the gas-phase protolysis GeCl3NH2 + NH3 → GeCl2(NH2)2 + HCl
functional: ωB97M-V//ωB97X-D3(BJ)
Eckart tunneling factor at the highest transition state (100 °C): 1
Eckart tunneling factor at the highest transition state (200 °C): 1
Eckart tunneling factor at the highest transition state (300 °C): 1
Eckart tunneling factor at the highest transition state (400 °C): 1